Simulation summary

Q: What does PBEsol give for the (0001) facet of Nb4Mo3Ru2 (P-3m1, trigonal) (thickness t = 8.2 Å)?
A: The workfunction is 4.14 eV.

Q: What does optB88-vdW give for the neutral Li_{i} defect in SnSi6 (C2/m, monoclinic) (supercell size: 42 atoms)?
A: The calculated widest DOS gap near the Fermi level E_F is 0.216 eV and the calculated E_gap (HOMO-LUMO) is 0.000 eV.

Q: What does SCAN give for MgAgInSe2S (Cm, monoclinic) (remark: doubtful: it includes the strain energy of another functional's geometry)?
A: The excess enthalpy over a mechanical mixture of Cm MgAgInSe3 and Cm MgAgInS3 is 11.67 meV per atom.

Q: What does HSE12 give for AlB2-type molybdenum diboride?
A: The N(E) within ~0.4 eV of E_F is 0.367 states/eV per atom.

Q: What does r2SCAN give for the (010) facet of In4AlP4Sb (Imm2, orthorhombic) (thickness t = 8.4 Å)?
A: The surface energy σ is 0.65 J m-2.

Q: What does PET-MAD-S 1.6 (machine-learned potential) give for SrCaZnAs2 (Cmc21, orthorhombic)?
A: The bulk modulus B_0 is 46 GPa.

Q: What does EAM (force field) give for Co2PdPt (P-1, triclinic)?
A: The volume per atom is 12.8 A^3/atom.

Task: estimate the r2SCAN result for the neutral v_{V} defect in a sheet of TiV2Se6 (supercell size: 27 atoms).
Answer: vertical height h between the lowest and highest atoms 3.128 Å, average outward relaxation of the first-neighbor shell around the defect 0.016 Å and maximum host-atom displacement 0.191 Å

Q: What does PBEsol+D3(BJ) give for the neutral Rb_{i} defect in RbMg4Sb3 (P4/mmm, tetragonal) (32-atom supercell, referenced to the pure elements) (remark: doubtful: it includes the strain energy of another functional's geometry)?
A: The formation enthalpy is 0.31 eV.

Task: estimate the OFR2 result for SrMg2SnSi (I4mm, tetragonal).
Answer: N(E) within ~0.4 eV of E_F 0.330 states/eV per atom

Q: What does HSE06 give for the neutral H_{i} defect in SrNi4SbAs2 (P4/mmm, tetragonal) (supercell size: 32 atoms)?
A: The N(E) within ~0.4 eV of E_F is 0.416 states/eV per atom.

Q: What does PBEsol give for RhCu3Al6 (P3m1, trigonal)?
A: The c33 is 301.5 GPa, the c44 is 74.95 GPa, the ν_H is 0.236, the polycrystalline longitudinal sound velocity is 6.713 km/s, the transverse sound velocity v_t of the polycrystalline aggregate is 3.945 km/s and the Θ_D (elastic) is 531.2 K.